First-principles data

hybrid DFT (HSE06) run on PdSeO3 (space group C2/m), atomically thin sheet, layer number N = 1 finished: VBM depth below vacuum = 5.94 eV